According to HSE, LaBiO2Te (P2_1/m) has a ΔHf of -2.01 eV/atom.